Simulation summary

At the r2SCAN+rVV10//rev-vdW-DF2 level, the reaction HCOOH* → HCO* + OH* on Ru(0001) precovered with 5.9 Cl per nm² (1.02 nm² cell) (remark: the same calculation in rev-vdW-DF2 missed its lab check on clean surfaces' barriers; the barrier may be too high, as the path starts above the reactants' lowest state; any barrier to entering the layer is left out) shows a transition-state level on the energy profile, with the gas-phase reactant as zero of -0.08 eV.